Calculated properties

## F_Se defect in a free-standing 2H-MoSe2 monolayer
HSE06 results
remark: such sites, shapes and spins missed their lab check
nearest-neighbor F–Mo distance in charge state -1: 2.17 Å
q_Bader(F), charge state -1: -0.77 e

## F_S defect in a free-standing 2H-MoS2 monolayer
HSE06 results
remark: such sites, shapes and spins missed their lab check
nearest-neighbor F–Mo distance in charge state -1: 2.06 Å
q_Bader(F), charge state -1: -0.75 e